DFT results

Task: estimate the HSE06 result for AlAgBa2 (space group R3m).
Answer: mean atomic volume 43.5 Å3/atom

Q: What does vdW-DF-C09 give for BaMgTe2 (space group P4/mmm)?
A: The B0 is 39 GPa.